Simulation summary

WMo2 (I4/mmm), (001) surface plane, t_film = 14.1 Å by DFT-PBEsol => work function φ 4.0 eV